Crystal  Space group  System  Functional  Remark  Result
USiS  P4/nmm  (001)-plane biaxial strain: +2.4%, cell clamped out of plane  DFT (LDA)  -  net magnetic moment 0.55 μB per atom
W2CoNiSi2  R-3m  -  PET-OMat-S (machine-learned potential)  -  bulk modulus 186 GPa
V9Nb2  C2/m  at 6 gigapascals  DFT (LDA)  -  density of states within about 0.4 eV of the Fermi level 1.547 states/eV per atom
RbTlCu2F6  I422  at 4 gigapascals  hybrid DFT (HSE06)  -  density of states within about 0.2 eV of the Fermi level 0.206 states/eV per atom
Ba2CdSeO6  Fm-3m  -  vdW-DF3-opt2  -  lowest optical phonon at the zone centre (negative if imaginary) 31.49 cm⁻¹
Na2ScInCl6  R3  uniaxial strain ∥ [1-100]: +1.5%  DFT (PBEsol)  doubtful  hole mass (harmonic mean over directions) 7.833 m_e
CaNi2Sb2  I4/mmm  -  DFT (PBEsol)  -  volume 19.8 Å³ per atom
GeSiC  Ima2  at 1.5 gigapascals  DFT (r2SCAN)  -  lattice constant a 2.573 Å; lattice constant b 5.292 Å; lattice constant c 11.87 Å; density 4.634 g/cm³; mean distance to the nearest neighbour 1.863 Å; shortest distance from Ge to its first shell of neighbours 2.148 Å
silver dicyanamide  Pnma  (100) in-plane biaxial strain of +2.4%  DFT (r2SCAN)  -  energy relative to the unstrained cell 0.318 meV/atom; mean in-plane stress, positive in tension 0.435 GPa
SrP6  Pm-3m  -  PET-OMat-S (machine-learned potential)  -  volume 28.4 Å³ per atom
SrYAuS3  P21/m  -  MACE-MPA-0+D3(BJ) (machine-learned potential)  -  formation energy -1.69 eV per atom
Ba6CaAu  I4/mmm  -  WC  doubtful: it includes the strain energy of another functional's geometry  formation energy 0.07 eV per atom
Co2CrGaO6  R3  -  DFT (PBEsol)  -  lattice constant a 4.857 Å; lattice constant c 13.16 Å; density 6.217 g/cm³; mean distance to the nearest neighbour 1.905 Å; shortest distance from Cr to its first shell of neighbours 1.926 Å; longest distance from Cr to its first shell of neighbours 1.963 Å
YInN2  C2/m  -  SevenNet-l3i5+D3(BJ) (machine-learned potential)  -  volume 13.6 Å³ per atom
C2H7NS  Cc  at 3 gigapascals  rVV10  doubtful: two programs disagree under rVV10  mean electron effective mass 1.05 electron masses
Zr3Ta3Ir2  Pmm2  -  DFT (PBEsol)  -  volume 17.8 Å³ per atom
Rh5Ge  C2/m  +3% biaxial strain in the (001) plane  DFT (r2SCAN)  -  volume 14.3 Å³ per atom
Hf3SSe3Te2  Cm  -  DFT (LDA)  -  calculated band gap 0.00 eV
Mo5Ge3  I4/mcm  uniaxial strain ∥ [001]: +1.5%  DFT (r2SCAN)  -  density of states within about 0.4 eV of the Fermi level 0.655 states/eV per atom; energy relative to the unstrained cell 3.102 meV/atom; uniaxial stress, positive in tension 4.279 GPa
LuNiIn2  Cmcm  (001) in-plane biaxial strain of +2.4%  DFT (PBEsol)  -  density of states within about 0.2 eV of the Fermi level 0.407 states/eV per atom; energy relative to the unstrained cell 7.535 meV/atom; mean in-plane stress, positive in tension 2.541 GPa
NaLiZrF6  P312  -  OFR2  -  formation energy -3.37 eV per atom
VSe2  P63mc  -  vdW-DF2  -  formation energy -0.64 eV per atom
Mg2Pt2Ga  Immm  -  PET-MAD-S 1.6 (machine-learned potential)  -  shear modulus (Hill average) 49.54 GPa; Young's modulus (Hill average) 127.8 GPa; Poisson's ratio (Hill average) 0.290; longitudinal speed of sound in a polycrystal 4.151 km/s; transverse speed of sound in a polycrystal 2.257 km/s; elastic Debye temperature 289.5 K
Ga4Al3As3Sb4  R3m  -  MACE-MPA-0 (machine-learned potential)  -  elastic constant C44 23.43 GPa; Poisson's ratio (Hill average) 0.286; Vickers hardness (empirical estimate) 4.045 GPa; longitudinal speed of sound in a polycrystal 4.363 km/s; transverse speed of sound in a polycrystal 2.390 km/s; elastic Debye temperature 264.1 K